Simulation summary

LDA on r²SCAN+rVV10 geometries run on t-HfO2 (112) slab in vacuum (P42/nmc, 8 cation layers), indexed on a 3.6 × 3.6 × 5.2 Å cell, with 1 HCl taken up on each face per 36 Å² cell (remark: not checked against measurements; the bare film is only metastable; it may have no barrier to the lower form; only metastable) finished: integral adsorption energy per HCl, starting from the uncovered film (negative for exothermic uptake) = -2.767 eV
LDA on r²SCAN+rVV10 geometries run on Pca2_1 Hf0.5Zr0.5O2 (001) slab in vacuum (6 cation layers), polar axis c, Hf and Zr in alternate planes, with 1 × (O²⁻ added on the positive face and O²⁻ taken off on the negative face) per 26 Å² cell, faces named by its polarization as cut (remark: not checked against measurements; the film left that phase as it relaxed, and what it became depends on the search; rough, as the bare film leaves this phase) finished: surface charge-pair formation energy E_f with respect to the clean film (per pair, negative when favoured) = 0.000 eV
r²SCAN+rVV10 run on a free-standing (001) film of 8 cation layers cut from polar orthorhombic (Pca21) ZrO2, polar axis c, with 1 × (F⁻ added on the positive face and O replaced by F on the negative face) per 27 Å² cell (remark: not checked against measurements; rough, as the bare film leaves this phase) finished: reaction energy per pair of surface charges added to the bare film, consuming HF and releasing H2O (negative = favorable) = -1.649 eV